DFT results

AlAs (F-43m) with S on 3.12% of the As sites (6.8×10²⁰ cm⁻³) (periodic array of neutral dopants, at the undoped r2SCAN lattice) was studied in r2SCAN meta-GGA (remark: not checked against measurements), where its average relative lattice constant change expected on relaxing the supercell equals -0.185 %, its linear lattice dilation per unit dopant density equals -2.71 Å³ and its calculated lattice-strain contribution to the doping-induced band gap change equals -0.008 eV.
NaCl-type CaO with 4 Zn substituted for Ca per 16 formula units (single stress-free SQS cell, P1) was studied in DFT (PBEsol) (remark: not checked against measurements; functionals give different space groups), where its lowest optical phonon frequency at q = 0 (32-atom cell, no non-analytic correction) equals 62 cm⁻¹ and its highest optical phonon frequency at q = 0 (32-atom cell, no non-analytical correction) equals 505 cm⁻¹.
Within optB86b-vdW on r²SCAN geometries, Nb impurity in Pd₂Si (P6̄2m, No. 189) (chemical potentials bounded by the elemental phases or spontaneous vacancy formation, competing compounds not considered) (remark: not checked against measurements; a lower, disordered structure isn't counted; this route is in doubt) is found to have an equilibrium interstitial diffusion activation energy Q in the Pd-rich limit, measured from its lowest-energy site of 3.75 eV and an equilibrium interstitial diffusion activation energy Q in the Si-rich limit, measured from its lowest-energy site of 3.81 eV.
Within HSE06 on r²SCAN+rVV10 geometries, an antiparallel bilayer of CdI2-type ZnBr2 in AbC AcB stacking (sites lettered from the bottom, anions in capitals) (remark: not checked against measurements) is found to have a vacuum-aligned VBM (top-side vacuum, at fractional distance 0.24 from Γ to M) of -7.775 eV, a VBM weight on layer 1 from the bottom of 51 %, a VBM weight on layer 2 from the bottom of 49 %, a conduction band minimum at M relative to the top vacuum level of -3.075 eV, a contribution of layer 1 from the bottom to the conduction band minimum of 43 % and a contribution of layer 2 from the bottom to the conduction band minimum of 57 %.